Compound  Symmetry  System  experiment  Functional  Remark  Result
MnO  I-4m2  -  MnO (cubic, Fm-3m): Young's modulus 173 GPa (polycrystal, 293 K); MnO (manganosite, Fm-3m): shear modulus 68.7 GPa (single crystal, 298 K, Hill average from single-crystal moduli)  r²SCAN+U  -  modulus of rigidity (G) 27 GPa; Young's modulus 75 GPa
Zn5Fe2O8  R3m  -  -  r²SCAN+U  -  modulus of rigidity (G) 49 GPa; Young's modulus 134 GPa
As2 Ge4 Mn1 Sr3  P-3m1  -  -  r2SCAN  -  formation energy -0.7 eV/atom
manganese gallium boride MnGaB  Cmcm  -  -  r2SCAN  -  formation energy -0.2 eV/atom
tungsten rhodium phosphide W3RhP2  Imm2  -  -  r²SCAN+rVV10  -  average volume per atom 15 Å3/atom
Ni1 O4 S1  Pnma  -  Ni1 O4 S1 (Cmcm): formation enthalpy -891 kJ/mol  r²SCAN+U  -  formation energy -1.5 eV/atom
magnesium titanium oxide MgTi14O25  P1  -  -  r²SCAN+U  the magnetic order is undecided  net magnetic moment μ 0.0 μB/atom
vanadium copper phosphide VCu3P2  P4/nmm  -  -  r²SCAN+rVV10  -  calculated bandgap 0.0 eV
Cr1 H3 Hf1 Mn2 Si1 Ta1  Cm  -  -  r2SCAN  -  B0 140 GPa
bismuth cobalt tin oxide Bi2CoSnO6  Pc  -  -  r²SCAN+U+rVV10  -  average volume per atom 13 Å3/atom
Fe9Sn  P-1  -  -  r2SCAN  -  formation energy 0.0 eV/atom
copper scandium oxide Cu3ScO6  Cmmm  -  -  r²SCAN+U  -  theoretical density 5.41 g cm⁻³; energy above the lowest-energy combination of other phases 123 meV per atom
potassium manganese fluoride KMn2F6  Fm-3m  -  -  r²SCAN+U  -  average volume per atom 14 Å3/atom
B1 Ni1 Te3  P-3  -  -  r²SCAN+rVV10  -  formation energy 0.0 eV/atom
Se3 Si1 V1  R-3  -  -  r²SCAN+rVV10  -  net magnetic moment μ 0.0 μB/atom
H1 Na1 O4 Si1 Zn1  P2_12_12_1  -  -  r2SCAN  -  formation energy -2.2 eV/atom
rhombohedral Bi2Se3  -  start: r²SCAN  -  G0W0's levels and their symmetry (from r²SCAN, with HSE06's spin-orbit coupling)  -  energy margin of the topological classification (G0W0) 0.13 eV; signed inversion gap at the G0W0 level (negative when bands are inverted) 0.13 eV
B4 Mo3 N4 W1 Zr4  Pmm2  -  -  r2SCAN  -  B0 292 GPa
TaReOsAl intermetallic  F-43m  -  -  r2SCAN  -  B0 276 GPa
Hf2B2Bi  P-6m2  -  -  r2SCAN  -  B0 150 GPa
chromium iron phosphide Cr2FeP3  Pnma  -  -  PBEsol  the magnetic order is undecided  maximum local moment m_max 0.29 Bohr magnetons; magnetisation μ0M 0.00 T; magnitude of the spin polarization at the Fermi level 0.00 %; min(E_non-FM) − EFM -1 meV per magnetic atom
barium manganese oxide Ba3Mn3O7  Cc  -  -  r2SCAN  -  formation energy -2.5 eV/atom
cesium copper telluride CsCuTe4  P2_12_12_1  -  -  DD-r²SCANH with spin-orbit coupling  -  energy by which the lowest direct gap exceeds the band gap with the DD-r2SCANH functional 0.07 eV
PtSi2As4  P-3  -  -  r²SCAN+rVV10  -  formation energy -0.2 eV/atom
zirconium tungsten boride Zr2W3B3  Cmcm  -  -  r2SCAN  -  formation energy -0.5 eV/atom
MgCo2Sn  Fm-3m  -  -  r2SCAN  -  average volume per atom 14 Å3/atom
CoTa2O6  P42/mnm  -  -  r²SCAN+U  -  net magnetic moment μ 0.0 μB/atom
Tb3Cr3Te4  Pm  -  -  r2SCAN  -  modulus of rigidity (G) 15 GPa; Young's modulus 41 GPa
O7 Os1 Sb2  Pnma  -  -  r²SCAN+rVV10  -  theoretical density 8.04 g cm⁻³; energy above the lowest-energy combination of other phases 17 meV per atom; E_coh per atom 4.78 eV/atom
Ga2RuO6  Pbcn  -  -  HSE06  -  formation energy -1.3 eV/atom
Ag1 F4 N1 O1  P2_1/c  -  -  HSE06  -  average volume per atom 15 Å3/atom
YMn2IrPd2 intermetallic  Pmmm  -  -  r2SCAN  -  average volume per atom 16 Å3/atom